Simulation summary

C9H4Cl3IO in P-1, no. 2, P = 6 GPa by MN15 => theoretical bandgap energy 5.7 eV
scandium indium tungsten oxide Sc3In3WO12 in R3, no. 146 by MN12-SX (remark: doubtful: the run may have ended in a false, metastable or unconverged electronic or spin state) => theoretical bandgap energy 4.2 eV